## Nb3MoRu2 in P4/mmm, -0.75% uniaxial strain along [001]
PBEsol results
energy relative to the unstrained cell: 0.893 meV/atom
uniaxial stress, positive in tension: -2.170 GPa

## SbSeI in No. 62, (001)-plane biaxial strain: +1.5%
LDA results
energy relative to the unstrained cell: 1.781 meV/atom
mean in-plane stress, positive in tension: 0.663 GPa

## InGa3Sb3As in No. 160, ε_[11-20] = -1%, uniaxial
PBEsol results
energy relative to the unstrained cell: 0.731 meV/atom
uniaxial stress, positive in tension: -0.793 GPa

## α-Bi2Se3, +3% strain along the [1-100] axis, no transverse cell relaxation
rev-vdW-DF2 results
energy relative to the unstrained cell: 6.253 meV/atom
uniaxial stress, positive in tension: 2.281 GPa